Computed values

formula	system	functional	remark	net atomic charge of the reacting Si in the TS from Bader analysis [e]	net atomic charge of the reacting C in the TS from Bader analysis [e]
Si-CH<sub>3</sub>-terminated α-cristobalite SiO<sub>2</sub>(101) at 4.9 groups nm⁻²	etch step (*O)3Si(CH3) + HF(g) + HF(g) → (*O)3SiF + CH4(g) + HF(g) (HF replacing CH3, with a second HF as the proton's relay), 1.63 nm² cell	r2SCAN+rVV10	charges from the smooth valence density	3.18	-0.70